Relaxed structures from a DFT study of a free-standing (110) film of 6 cation layers cut from tetragonal (P42/nmc) HfO2; indexed on a 3.6 × 3.6 × 5.2 Å cell, with 2 NH3 taken up on each face per 26 Å² cell

They can include metastable forms, forms that only their symmetry keeps from distorting, and reference structures, such as a clean host or a free molecule. Many lattices were held, and may come from another functional. Learned potentials proposed many of the starting structures, and made any amorphous part.

A film (12 H, 12 Hf, 4 N and 24 O atoms), relaxed in r2SCAN+rVV10:
52
Lattice="5.0421 0 0 0 5.1571 0 0 0 31.9" pbc="T T F"
H 0.603 2.713 7.002
H 3.124 5.018 7.002
H 3.675 3.592 7.717
H 1.154 4.139 7.717
N 1.074 3.125 7.797
N 3.595 4.606 7.797
H 1.995 2.672 7.907
H 4.516 5.058 7.907
O 0.976 0.676 8.788
O 3.497 1.898 8.789
Hf 2.71 0.276 9.78
Hf 0.189 2.296 9.78
O 1.469 3.866 10.654
O 3.99 3.864 10.655
O 1.496 1.296 11.198
O 4.018 1.278 11.198
Hf 2.74 2.781 12.078
Hf 0.219 4.949 12.078
O 0.883 3.234 13.049
O 3.403 4.497 13.049
O 0.854 0.65 13.823
O 3.375 1.924 13.823
Hf 2.714 0.175 14.783
Hf 0.193 2.398 14.783
O 3.974 3.81 15.735
O 1.453 3.92 15.735
O 3.974 1.232 16.165
O 1.453 1.342 16.165
Hf 2.715 2.754 17.117
Hf 0.194 4.976 17.117
O 0.855 3.229 18.078
O 3.376 4.502 18.078
O 0.884 0.655 18.851
O 3.405 1.919 18.852
Hf 2.742 0.203 19.823
Hf 0.221 2.37 19.822
O 1.498 3.874 20.703
O 4.02 3.856 20.703
O 1.471 1.288 21.246
O 3.992 1.285 21.246
Hf 2.713 2.855 22.12
Hf 0.192 4.875 22.12
O 0.979 3.254 23.112
O 3.499 4.476 23.111
H 1.998 0.094 23.993
H 4.519 2.48 23.993
N 1.077 0.546 24.103
N 3.598 2.028 24.103
H 3.678 1.014 24.185
H 1.157 1.56 24.184
H 0.607 0.134 24.898
H 3.128 2.441 24.898

A film (12 H, 12 Hf, 4 N and 24 O atoms), relaxed in r2SCAN+rVV10:
52
Lattice="5.0421 0 0 0 5.1571 0 0 0 32.6" pbc="T T F"
H 1.399 3.599 6.988
H 0.156 2.525 7.209
H 1.686 2.042 7.531
N 1.054 2.838 7.561
H 3.919 5.04 7.697
H 3.054 3.754 8.239
N 3.73 4.457 8.504
O 1.209 0.159 8.905
H 0.471 0.828 9.037
O 4.269 1.852 9.31
Hf 0.283 3.536 9.764
Hf 2.888 0.663 10.153
O 1.751 2.348 10.481
O 3.97 4.222 11.161
O 1.409 4.677 11.44
O 3.668 1.474 11.948
Hf 2.473 3.1 12.374
Hf 4.983 0.187 12.811
O 1.175 1.801 13.249
O 3.901 3.781 13.775
O 1.405 4.212 14.033
O 4.145 1.048 14.546
Hf 0.349 2.616 15.016
Hf 2.839 4.92 15.433
O 1.557 1.312 16.046
O 3.881 3.267 16.362
O 1.387 3.813 16.6
O 3.767 0.632 17.11
Hf 2.534 2.195 17.73
Hf 4.961 4.374 17.927
O 0.675 2.528 18.703
O 3.23 3.79 18.86
O 0.769 0.052 19.53
O 3.217 1.294 19.563
Hf 0.031 1.774 20.498
Hf 2.579 4.771 20.551
O 3.852 3.247 21.423
O 1.315 3.263 21.389
O 1.29 0.678 21.943
O 3.828 0.68 21.956
Hf 2.535 2.246 22.815
Hf 0.02 4.263 22.832
O 0.808 2.646 23.817
O 3.32 3.87 23.814
H 4.348 1.868 24.683
H 1.824 4.639 24.708
N 3.425 1.419 24.795
N 0.904 5.093 24.818
H 3.501 0.405 24.877
H 0.987 0.95 24.899
H 2.958 1.836 25.591
H 0.432 4.683 25.612

A film (12 H, 12 Hf, 4 N and 24 O atoms), relaxed in r2SCAN+rVV10:
52
Lattice="5.0421 0 0 0 5.1571 0 0 0 31.6" pbc="T T F"
H 4.882 1.686 6.976
H 3.936 3.068 7.086
H 3.272 1.54 7.298
N 4.092 2.126 7.438
H 1.214 4.26 7.394
H 2.061 2.894 7.644
N 1.571 3.636 8.107
H 4.904 0.068 8.413
O 4.149 4.596 8.395
O 1.25 1.108 8.471
Hf 2.482 0 9.537
Hf 0.172 2.642 9.499
O 3.882 1.169 10.538
O 1.21 4.064 10.714
O 3.764 3.695 10.782
O 1.296 1.506 10.913
Hf 5.001 0.049 11.975
Hf 2.572 2.625 12.026
O 3.776 1.496 13.2
O 1.279 3.583 13.266
O 3.809 4.106 13.297
O 1.196 0.967 13.363
Hf 0.014 2.527 14.52
Hf 2.502 5.101 14.555
O 3.776 0.988 15.8
O 1.256 1.497 15.799
O 3.777 3.542 15.798
O 1.256 4.045 15.799
Hf 0.011 5.1 17.043
Hf 2.5 2.525 17.078
O 1.318 0.965 18.234
O 1.235 3.581 18.333
O 3.746 4.102 18.299
O 3.78 1.493 18.399
Hf 2.554 0.044 19.623
Hf 4.983 2.621 19.572
O 1.217 1.501 20.684
O 3.791 3.693 20.813
O 1.303 4.059 20.886
O 3.672 1.167 21.062
Hf 2.341 2.638 22.1
Hf 0.031 5.154 22.061
O 1.261 1.106 23.129
H 2.651 0.063 23.182
O 3.405 4.591 23.199
N 0.942 3.634 23.493
H 0.453 2.893 23.958
N 3.462 2.121 24.162
H 1.298 4.26 24.205
H 4.281 1.535 24.302
H 3.619 3.062 24.514
H 2.672 1.683 24.624

A film (12 H, 12 Hf, 4 N and 24 O atoms), relaxed in r2SCAN+rVV10:
52
Lattice="5.0421 0 0 0 5.1571 0 0 0 31.9" pbc="T T F"
H 0.356 2.454 6.999
H 3.354 5.131 7.076
H 1.04 3.913 7.402
H 3.43 3.569 7.634
N 0.9 2.953 7.694
H 1.819 2.495 7.788
N 3.451 4.546 7.899
H 4.972 0.055 8.361
O 0.698 0.604 8.721
O 3.267 1.866 8.776
Hf 2.558 0.181 9.683
Hf 4.979 2.362 9.733
O 1.246 3.895 10.628
O 3.77 3.805 10.679
O 3.808 1.214 11.129
O 1.269 1.334 11.068
Hf 2.525 2.721 12.047
Hf 0.034 4.974 12.045
O 0.785 3.292 13.088
O 3.308 4.409 13.092
O 0.696 0.687 13.724
O 3.207 1.869 13.733
Hf 2.444 0.076 14.73
Hf 4.96 2.476 14.734
O 3.774 1.062 15.95
O 1.253 1.492 15.949
O 3.774 3.729 15.948
O 1.253 3.982 15.95
Hf 0.062 0.077 17.169
Hf 2.588 2.476 17.164
O 1.81 0.689 18.175
O 4.342 1.872 18.165
O 1.723 3.294 18.811
O 4.241 4.412 18.806
Hf 5.024 2.723 19.851
Hf 2.473 4.977 19.853
O 3.742 1.216 20.77
O 1.238 1.336 20.83
O 3.779 3.808 21.22
O 1.261 3.898 21.27
Hf 4.992 0.184 22.215
Hf 2.57 2.365 22.165
O 4.283 1.869 23.122
O 1.81 0.607 23.177
H 2.578 0.058 23.538
N 4.098 4.55 24
H 0.688 2.498 24.112
N 1.607 2.957 24.205
H 4.12 3.574 24.267
H 1.466 3.917 24.495
H 4.196 5.137 24.822
H 2.152 2.46 24.901

A film (12 H, 12 Hf, 4 N and 24 O atoms), relaxed in r2SCAN+rVV10:
52
Lattice="5.0421 0 0 0 5.1571 0 0 0 33.1" pbc="T T F"
H 1.28 1.273 7.005
H 4.999 2.243 7.217
N 0.87 1.997 7.583
H 1.437 2.843 7.574
H 3.769 4.97 7.731
H 2.891 1.077 8.307
N 3.586 0.382 8.55
O 1.08 4.66 8.924
H 0.337 3.994 9.09
O 4.183 3.006 9.424
Hf 0.154 1.281 9.798
Hf 2.739 4.169 10.195
O 1.68 2.429 10.447
O 3.831 0.619 11.203
O 1.248 0.135 11.456
O 3.413 3.422 12.067
Hf 2.321 1.714 12.388
Hf 4.841 4.639 12.844
O 0.89 2.927 13.137
O 3.746 1.073 13.812
O 1.283 0.585 14.057
O 4.141 3.873 14.694
Hf 0.203 2.173 15.014
Hf 2.725 5.098 15.465
O 1.619 3.398 15.78
O 3.808 1.532 16.432
O 1.231 1.044 16.67
O 3.421 4.335 17.321
Hf 2.314 2.635 17.637
Hf 4.836 0.403 18.088
O 0.898 3.861 18.408
O 3.757 1.992 19.045
O 1.293 1.504 19.29
O 4.149 4.807 19.965
Hf 0.199 3.094 20.258
Hf 2.718 0.863 20.714
O 1.626 4.312 21.035
O 3.791 2.442 21.646
O 1.208 1.958 21.899
O 3.36 0.148 22.655
Hf 2.3 3.566 22.907
Hf 4.886 1.296 23.304
O 0.857 4.729 23.678
H 4.702 3.74 24.012
O 3.96 3.074 24.178
N 1.454 2.195 24.552
H 2.148 1.499 24.793
H 1.271 2.764 25.371
N 4.169 0.581 25.519
H 3.603 4.891 25.528
H 0.04 0.337 25.886
H 3.758 1.305 26.095
